Simulation summary

* SiH2Cl adsorbed on the Si-terminated Mo3Si(110) surface pre-covered by 17.7 F nm⁻², supercell area of 1.35 nm²: r2SCAN+rVV10//rev-vdW-DF2 (remark: the same calculation in rev-vdW-DF2 missed its lab check on clean surfaces; the surface itself rearranges) formation energy (gas-phase references: SiH4, HCl, H2) 0.68 eV, change in E_ads with respect to the pristine surface (positive = less strongly bound) 2.70 eV
* gaseous La(NH2)3, name: triamidolanthanum: binary-encounter-Bethe (BEB) theory on G0W0 levels//ωB97X-D3(BJ) (remark: not checked against measurements) electron-impact total ionization cross section (TICS) at 70 eV 15.7 Å², electron-impact total ionization cross section (TICS) at 100 eV 15.1 Å², electron-impact total ionization cross section (TICS) at 200 eV 11.9 Å², electron-impact total ionization cross section (TICS) at 500 eV 6.90 Å², electron-impact total ionization cross section (TICS) at 1000 eV 4.16 Å²
* h-BN in P63/mmc, C on B's site next to C on N's site, at the measured lattice, charge -1, spin 1/2, about C2v symmetry, nucleus: C with 1 C at 1.40 Å and 2 N at 1.41 to 1.42 Å, part of the defect and with the most spin: PBEsol on HSE06 geometries ¹³C isotropic hyperfine parameter a_iso 29.9 MHz, ¹³C anisotropic hyperfine parameter b (A∥ = a + 2b) 37.2 MHz, atomic spin population (Voronoi partitioning) 0.306 electrons
* amorphous indium gallium zinc oxide with an atomic ratio of In:Ga:Zn = 1:3:6, O atom (neighbours Zn at 1.95 Å (which has 4 O), In at 2.11 Å (6 O), In at 2.13 Å (5 O)), quenched structure 7, no defects: r2SCAN (remark: not checked against measurements; a learned potential made the glass) initial-state contribution to the O 1s binding energy shift from the average over O atoms in the defect-free film -0.92 eV
* amorphous indium gallium oxide with an atomic In:Ga ratio of 2:1, O atom (bonded to 2 In and 1 Ga at 1.87 to 2.10 Å), quenched structure 4, no defects: r2SCAN with semicore states (remark: such values missed their lab check; a learned potential made the glass) oxygen-17 quadrupolar coupling C_Q 5.23 MHz
* MoS2, recoiling Mo atom, 2H polytype, bonded to 6 S, 150-atom cell at 0 K, at r2SCAN+rVV10's lattice, kicked about 3° off the line of one of its bonds, away from that neighbour, 42° from pointing at a bonded neighbour, 47° from the c axis, on a line that passes 1.3 Å from the S atom 3.8 Å ahead, one trajectory after a recoil of 27.1 eV: r2SCAN molecular dynamics excess potential energy over the defect-free crystal at t = 70.64 fs 19.22 eV, excess potential energy over the defect-free crystal at t = 102.08 fs 16.14 eV, excess potential energy over the defect-free crystal at t = 153.01 fs 20.20 eV, excess potential energy over the defect-free crystal at t = 230.19 fs 17.99 eV, excess potential energy over the defect-free crystal at t = 340.29 fs 16.52 eV, excess potential energy over the defect-free crystal at t = 509.79 fs 14.66 eV
* gaseous Nb(NtBu)(NEt2), name: (tert-butylimido)(diethylamido)niobium: G0W0@ωB97X-D3(BJ)//ωB97X-D3(BJ) (remark: not checked against measurements; a ground state's spin is unsure) binding energy of occupied level 1, counted from the highest, with levels of like energy grouped 6.4 eV, binding energy of occupied level 2, counted from the highest, with levels of like energy grouped 6.5 eV, binding energy of occupied level 3, counted from the highest, with levels of like energy grouped 8.1 eV, binding energy of occupied level 4, counted from the highest, with levels of like energy grouped 8.8 eV, binding energy of occupied level 5, counted from the highest, with levels of like energy grouped 10.8 eV, binding energy of occupied level 6, counted from the highest, with levels of like energy grouped 10.9 eV
* hydrogen-terminated Ge(110) surface, reaction GaCH3(g) + H* → GaH(CH3)* (insertion in a surface bond) at a surface Ge atom, 1.36 nm² supercell: transition-state theory on r2SCAN+rVV10 (remark: not checked against measurements) log10 of the number of barrier crossings per second per free site from the gas at 1 Torr, 300 °C 1.7, log10 of the number of barrier crossings per second per free site from the gas at 1 Torr, 400 °C 1.8, log10 of the number of barrier crossings per second per free site from the gas at 1 Torr, 500 °C 1.9, log k (base 10, s⁻¹) referenced to the adsorbed state, T = 300 °C 9.0, log k (base 10, s⁻¹) referenced to the adsorbed state, T = 400 °C 9.5, log k (base 10, s⁻¹) referenced to the adsorbed state, T = 500 °C 9.9
* 4H-SiC (P63mc) with Cd on 6.25% of the Si sites (3.0×10²¹ cm⁻³), periodic array of neutral dopants, site beside 4 C (hexagonal), at the undoped r2SCAN lattice, site symmetry 3m, no spin-orbit coupling: HSE06 on r2SCAN geometries (remark: not checked against measurements; another form is close in energy, and other methods may prefer it) mag. moment/dopant 0.22 Bohr magnetons, spin magnetic moment at the Cd site 0.03 Bohr magnetons, magnetic moment μ_NN on the neighbors of Cd 0.09 Bohr magnetons
* RuAl in Pm-3m, randomly placed Ta atoms on Al sites, 11.8 per 100 lattice sites, or 24% of the Al sites: r2SCAN on PBEsol geometries density of states at the Fermi level 0.50 states/(eV atom)
* reaction H2* → 2 H* on Si-terminated tetragonal WSi2(112) precovered with 9.6 N per nm², supercell area of 1.24 nm²: harmonic transition-state theory on optB88-vdW//rev-vdW-DF2 (remark: the same calculation in rev-vdW-DF2 missed its lab check on clean surfaces' barriers; the layer has a lower arrangement that the search missed; the surface itself rearranges; counts from the reactant's rearranged layer; the top may be too high, as its layer is in a higher form than the reactant's; may include a further rebuilding of the surface) log10 of the reactive sticking probability at 300 °C, assuming no blocking by the layer -13.5
* N diffusion along the Σ3 (112)[1-10] symmetric tilt grain boundary in bcc Ta: r2SCAN (remark: this method missed its lab check) N_i migration barrier, [1-10] direction 2.01 eV, N_i migration barrier, [11-1] direction 1.99 eV
* initially bare TiN(100), after adding 8.4 O per nm², one impact of a neutral 25 eV Ar atom, incidence ⊥ surface, O 1.91 Å off the incident axis at height 0.2 Å, N 0.89 Å off it at depth 2.0 Å, slab T = 0 K, depth from the top host atom (+ below, − above): r2SCAN molecular dynamics (remark: one trajectory, not a mean) projectile depth at 1.2 fs -2.96 Å, projectile depth at 7.1 fs -2.31 Å, projectile depth at 13 fs -1.66 Å, projectile depth at 19 fs -1.02 Å, projectile depth at 25 fs -0.38 Å, projectile depth at 31.2 fs 0.24 Å
* the gas-phase protolysis RhF6 + CH3CH2OH → Rh(CH3CH2O)F5 + HF: ωB97X-D3(BJ) (remark: spin-contaminated; a ground state's spin is unsure; a species has a lower, rearranged form) entropy of reaction at 298 K and 1 bar 1.5 J/(mol K), ΔZPE of reaction -15.5 kJ/mol
* bare anatase-phase TiO2 (101) substrate, C atom (bonded to H, N and 2 C; one of 2 alike) of intact adsorbed SiH3(NiPr2), at a coverage of 0.86/nm²: PBEsol ΔSCF on r2SCAN+rVV10 geometries (remark: its lab check passed, but had no case like this) C 1s binding energy (referenced to the vacuum level of the adsorbate-free surface, calibrated to one measured line) 291.11 eV
* Al2SbAs in P-4m2, P on Sb's site, an ordered alloy, with the pure elements as reservoirs: r2SCAN+rVV10 with HSE06 band edges (remark: not checked against measurements) formation energy for E_F in the middle of the band gap -0.91 eV, equilibrium charge state for a mid-gap Fermi level 0.00 e
* amorphous In-Zn oxide (In:Zn = 1:5), O atom (neighbours Zn at 1.96 Å (which has 4 O), Zn at 2.03 Å (4 O), Zn at 2.03 Å (4 O), In at 2.16 Å (5 O)), defect-free, quenched sample 6, rearranged to a lower form, 1 eV broadening, energy scale calibrated to ZnO's measured peak: r2SCAN with a full core hole (remark: such values missed their lab check; a learned potential made the glass) onset energy of the oxygen K-edge NEXAFS spectrum at the 0.25 Mb level 531.85 eV, O K-edge XAS centroid (528–548 eV) 538.70 eV, O K-edge XANES peak energy (peak 1 of 4) 533.9 eV, O K-edge XAS peak position (peak 2 of 4) 536.6 eV, O K-edge absorption peak energy (3rd of 4 peaks) 539.1 eV, X-ray absorption peak energy E_p (O K edge, 4th of 4 peaks) 543.3 eV
* amorphous indium gallium oxide with an atomic In:Ga ratio of 1:5, O atom (bonded to 3 Ga; 3.24 Å from the defect) at interstitial H (charge +1; as a hydroxyl; nearest metals Ga at 2.4 Å, Ga at 2.6 Å, Ga at 2.7 Å, In at 2.8 Å and In at 2.9 Å): LAK on r2SCAN geometries (remark: such values missed their lab check; a learned potential made the glass) oxygen-17 quadrupolar coupling C_Q 4.03 MHz
* CH3-functionalized a-SiO2 with 4.1 Si-CH3 sites per nm², C atom (in a molecule with no bond to the surface; bonded to H and 2 C; one of 5 alike) of intact adsorbed PhSH, at a coverage of 0.69/nm²: PBEsol ΔSCF on r2SCAN+rVV10 geometries (remark: not checked against measurements; one small patch, and a learned potential made the glass) core-level C 1s binding-energy shift (relative to C bonded to H and 2 C in gaseous PhSH, a mean over 5 such atoms) -1.16 eV
* reaction Pt(MeCp)(CH3)* → Pt(CH3)* + (MeCp)* on Pt(111): harmonic transition-state theory on RPBE//rev-vdW-DF2 (remark: an adsorbate's ring lies on the surface, and has nearly left its metal) log10 k_f(200 °C) in s⁻¹ 7.6, log10 k_f(300 °C) in s⁻¹ 8.6, log10 k_f(400 °C) in s⁻¹ 9.3
* aqueous cleavage of the Al-N bond of Al(OH)2(H2O)-NHAl(OH)2(H2O) (a cluster model of AlN) by NH2OH (by its O), 3 additional explicit water molecules, 1 M etchant, pathway in which the metal first binds the incoming group: ωB97M-V/SMD//B3LYP-D4 (remark: this method missed its lab check; includes the metal's uptake of water; the metal may hold too few waters; forms with a further bridge, which can be much lower, were left out) G_rel of the reactant complex (RC) at 25 °C, with the infinitely separated reactants set to zero -20.3 kJ/mol, Gibbs free energy change at 25 °C from the separated reactants to transition state 1 (Al-O bond-forming step) 17.0 kJ/mol, relative free energy of the product complex (PC) at 25 °C, with the sum of the isolated reactants set to zero -62.1 kJ/mol
* a bilayer of PtSSe (Se-Pt-S from the bottom) on GaS midway between AbbA BcA and AbbA CaB stacking, sites lettered from the bottom, anions in capitals, strained to a common lattice: optB86b-vdW (remark: not checked against measurements) ΔV (top vacuum − bottom vacuum) -814.3 mV
* PH3 adsorbed on Si-terminated hexagonal MoSi2(10-11): detailed balance with unit sticking on optB88-vdW//rev-vdW-DF2 (remark: the same calculation in rev-vdW-DF2 missed its lab check on binding energies) common logarithm of the desorption rate coefficient k_des in s⁻¹ at 200 °C 7.4, common logarithm of the desorption rate coefficient k_des in s⁻¹ at 300 °C 8.9, common logarithm of the desorption rate coefficient k_des in s⁻¹ at 400 °C 10.0
* individual In atom on the (111) surface of Al: r2SCAN+rVV10 (remark: this method missed its lab check on metal adatoms) atomic adsorption energy with respect to the isolated atom (negative means binding) -2.408 eV
* bixbyite indium(III) oxide, V_{In}–Ti_{In} complex, at In sites with 6 O neighbors (average 2.18 Å) and 6 O neighbors (average 2.19 Å), spin moment 1 μB in the -1 charge state and 0 μB in the -2 charge state, with the -1 charge state in a metastable structure: r2SCAN (remark: one charge is never the lowest (negative U); this method missed its lab check) (−1/−2) thermodynamic transition level above the valence band edge 0.82 eV, (−1/−2) thermodynamic transition level below the conduction band edge 0.85 eV
* amorphous indium gallium zinc oxide with an atomic ratio of In:Ga:Zn = 1:4:1, O atom (bonded to 3 Ga at 1.84 to 1.95 Å), quenched structure 3, no defects: r2SCAN with semicore states (remark: such values missed their lab check; a learned potential made the glass) oxygen-17 quadrupolar coupling C_Q 4.56 MHz
* AlN (aluminum nitride), S_{N}–S_{N} complex, lowest formation energy configuration for each q: DD-r2SCAN (remark: the pair may not be bound; not checked against measurements) relaxation volume for q = +1, E_F at the VBM 26.5 Å³, Ω_rel for q = +1 with E_F at the conduction-band minimum 33.5 Å³, strain derivative of the defect formation energy, dE_f/dε, for biaxial tension in the (001) plane, q = +1, E_F at the VBM -400 meV/%, lowest slope of formation energy vs. tensile strain among defect orientations, uniaxial stress along [100], charge +1, Fermi level at the valence band maximum -144 meV/%, upper limit over orientations of the formation energy vs. tensile strain slope, uniaxial stress along [100], charge +1, Fermi energy at the valence band edge -139 meV/%
* zircon-type hafnium silicate, vanadium interstitial, lowest-energy state along the hop path: r2SCAN (remark: not checked against measurements) relaxation volume for q = +2, E_F at the VBM 9.8 Å³, Ω_rel for q = +2 with E_F at the conduction-band minimum 17.8 Å³
* rearranged form of bare monoclinic HfO2(001), then modified (added HCl: 5.7 per nm²), recoil ejection of HfCl2 from the surface, HfCl2 with its shared ligands kicked outward normal to the surface, its Hf bonded to 5 surface O atoms and its Cl atoms making 1 bonds to surface Hf, Hf 2.20 Å under the uppermost atom, 1.06 nm², 0 K: r2SCAN molecular dynamics (remark: not checked against measurements; may be off, as the trajectory didn't conserve energy well) estimated residual outward kinetic energy of HfCl2(OH)2 after escape, for a recoil energy of 10.75 eV 0.28 eV
* solution-phase reaction CH3C(O)OOH + Si(OH)2(CH3)(OSiH3) → CH3COOH + Si(OH)2(OCH3)(OSiH3) (solvent: water), undissociated species, c = 1 mol/L, pure H2O as implicit solvent only: PBE0-D3(BJ)/SMD//B3LYP-D4 (remark: checked against only a few measurements) free energy of reaction ΔG_r (T = 25 °C) -321.6 kJ/mol
* monoclinic zirconium dioxide, F_{O}–C_{O} complex, charge 0, spin 1/2, on the O site with 4 Zr at a mean 2.21 Å and the O site with 3 Zr at a mean 2.09 Å, about C1 symmetry, nucleus: O with 4 Zr at 2.14 to 2.30 Å, 2.75 Å from the atom with the most spin: r2SCAN on HSE06 geometries (remark: this charge is never the stable one; in a test radical the isotropic part was over 25% off the all-electron value) isotropic ¹⁷O HFCC -15.1 MHz, axial component of the ¹⁷O hyperfine tensor, (A∥ − A_iso)/2 -6.38 MHz
* amorphous indium gallium zinc oxide with an atomic ratio of In:Ga:Zn = 10:1:1, Ga atom (with a share of the trapped electrons; neighbours O at 1.86, 1.88 and 1.96 Å; nearest metal In at 2.78 Å; 1.81 Å from the defect) at an O vacancy (charge 0; the missing O was bonded to 2 In and 1 Ga; nearest metals In at 1.7 Å, Ga at 1.8 Å, In at 2.6 Å, Zn at 3.7 Å and Ga at 3.8 Å): HSE06 ΔSCF on r2SCAN geometries (remark: not checked against measurements; a learned potential made the glass) Ga 2p core-level binding energy shift relative to the Ga average in the defect-free film 0.16 eV